First-principles data

Task: estimate the transition-state theory on r²SCAN+rVV10 result for tetrakis(dimethylamido)hafnium adsorbed on a full inhibitor layer of 1,3-dimethylimidazol-2-ylidene (bound by IMe → C5H7N2* + ½ H2; 3.8 per nm²), less one molecule per cell, on bare Ru(0001) surface (cell footprint 1.57 nm², gas pressure set to 10 Pa) (remark: not checked against measurements; with estimated vibrations).
Answer: log10 of the equilibrium fractional coverage of the molecular (non-dissociated) precursor state at 250 °C, ignoring its reactions -5.7